Calculated properties

We ran HSE06 ΔSCF on r²SCAN+rVV10 geometries on an O atom (in C4H12NO3Si; bonded to 2 O; accepting an H bond from O) of the adsorbed product of the step O-SiH2(NHtBu)* + O3 → O-SiH(NHtBu)(OOOH)* (earlier: SiH2(NHtBu)2 binds at O-H and loses NHtBu as tBuNH2) on α-cristobalite SiO2(101) with 4.9 single silanols per nm² (coverage 0.61 per nm²) (remark: its lab check passed, but had no case like this; the product may have lower forms; less sure, as electrons probably drifted into a level that the hole pulls down) and found that its core-level O 1s binding energy (from the vacuum level of the adsorbate-free surface, calibrated to one measured line) is 541.18 eV and its core-level O 1s binding-energy shift (relative to the substrate's own line) is 3.23 eV.
When an O atom (bonded to N, and to Hf of the surface) of intact adsorbed Co(CO)3(NO) on hydroxylated monoclinic HfO2(-111), with 2.3 terminal OH and 2.3 bridging OH per nm² (coverage 0.76 per nm²) is calculated with r²SCAN ΔSCF on r²SCAN+rVV10 geometries (remark: its lab check passed, but had no case like this; a bond of the surface opens), the core-level O 1s binding energy (from the vacuum level of the adsorbate-free surface, calibrated to one measured line) is 537.88 eV, the core-level O 1s binding-energy shift (relative to the substrate's own line) is 2.68 eV, the initial-state part of the O 1s shift (relative to the substrate's own line) is 2.75 eV and the final-state (screening) part of the O 1s shift (relative to the substrate's own line) is -0.07 eV.
We ran PBEsol ΔSCF on r²SCAN+rVV10 geometries on a surface O atom (bonded to H and Al, and to Al of the adsorbate; donating an H bond to O; 0.2 Å above the adsorbate-free surface's top heavy atom) beside the adsorbed product of the step O-AlMe2* + O → O-AlMe(CH2)* + OH (earlier: AlMe3 monomer binds at O-H and loses Me as CH4) on hydroxyl-terminated α-Al₂O₃(0001) at a bridging OH coverage of 15.3 nm⁻² (coverage = 0.73/nm2) (remark: its lab check passed, but had no case like this; the product may have lower forms) and found that its core-level O 1s binding energy (from the vacuum level of the adsorbate-free surface, calibrated to one measured line) is 536.14 eV and its core-level O 1s binding-energy shift (relative to the substrate's own line) is 1.80 eV.